Calculated properties

Hf2AuCuSi4 (space group P-4m2) by PBEsol => ΔHf -0.5 eV atom⁻¹